Q: What does r2SCAN+rVV10 give for an Os monomer on Ru(0001)?
A: The closest Ru separation at the diffusion saddle point (lowest-barrier hop) is 2.30 Å, the elevation above the unadsorbed surface's outermost atom at the activated state of the easiest hop is 1.77 Å, the Bader charge at the transition state of the lowest-barrier hop is -0.16 e and the adatom spin moment magnitude (Hirshfeld) at the lowest-barrier hopping saddle point is 1.13 μ_B.